DFT results

DFT-PBEsol gives orthorhombic MoW₃ (Immm) (biaxially strained by +2% in the (010) plane, cell otherwise fixed) a lowest zone-centre optic mode frequency (negative when imaginary) of 113.9 1/cm.
MACE-MPA-0 (machine-learned potential) predicts that BaPtAs2 (P2/m) (remark: without LO-TO splitting) has a highest phonon wavenumber at q = 0 (without LO–TO splitting) of 204 1/cm.
hybrid DFT (HSE06) predicts that AgCd2BO4 (I-42m) has a theoretical VBM–CBM gap of 1.40 eV.
DFT-PBEsol predicts that rock-salt yttrium monoselenide has a unit cell dimension a of 5.692 Å, a D_calc of 6.047 g/cc, a mean nearest-neighbour distance of 2.846 Å and a mean interatomic distance between yttrium and its 6 nearest neighbouring atoms of 2.846 Å. When it is measured, a = 5.71 Å (rock-salt).
DFT (r2SCAN) gives rhombohedral CaGaMg₃Sr (R3m) a volume of 27.1 A^3/atom.
r²SCAN+D4 gives triclinic Cu₂Hg₂In₂S₃Te₃ (P1) a mixing enthalpy with respect to Cm CuHgInTe₃ and Cm CuHgInS₃ of 26.12 meV atom⁻¹.
DFT-PBEsol predicts that monoclinic Cs₂O₂S₂W (C2/c) has a bulk elastic modulus of 13 GPa.
DFT-PBEsol predicts that orthorhombic Cu₂S₂SeSn (Imm2) has a volume of 20.6 A^3/atom.
r²SCAN+D3(BJ) predicts that monoclinic AgAuS₂ (C2/m) (under uniaxial strain of +2% in the [100] direction) (remark: without LO-TO splitting) has a highest phonon wavenumber at q = 0 (without LO–TO splitting) of 329 1/cm.
hybrid DFT (HSE06) predicts that rhombohedral Al₂BGaP₄ (R3m) (ε_biax = +2.4% in the (0001) plane) has a theoretical VBM–CBM gap of 1.56 eV.
OFR2 predicts that orthorhombic AuInNiPd (Pmmm) (ε_biax = -3% in the (001) plane) has a DOS near EF (about ±0.2 eV) of 0.292 states/eV per atom, a strain energy of 21.91 meV atom⁻¹ and an average in-plane stress (tensile positive) of -7.984 GPa.
hybrid DFT (HSE06) predicts that monoclinic CdCu₂SSe₃Si (Cm) has a maximum phonon frequency at Γ (simulation cell) of 477.9 1/cm.